Calculated properties

| Compound | Space group | System | Functional | Remark | Result |
|---|---|---|---|---|---|
| hexagonal ZnO | P6₃mc | (a+c)-type threading dislocation, Burgers vector 1/3⟨11-23⟩, line along [0001], glide plane (1-100), lowest core structure found, dipole array with cores 17 Å apart | r²SCAN | the same calculation in HSE06 missed its lab check | highest occupied level relative to the bulk VBM, over both cores (bulk band gap 1.26 eV) 0.11 eV; E_LUMO − E_VBM(bulk), lowest over both cores (bulk Eg = 1.26 eV) 1.19 eV |
| the gas-phase reaction CH3C(O)OH + SiH(OSiH3)3 → H2 + Si(OSiH3)3(OC(O)(CH3)) | - | second reactant: a molecular model of a hydride; surface modeled: silica | PW6B95-D3(BJ)//ωB97X-D3(BJ) | not checked against measurements | enthalpy barrier at 298 K with respect to the free reactants on the singlet potential energy surface 76.3 kJ mol⁻¹ |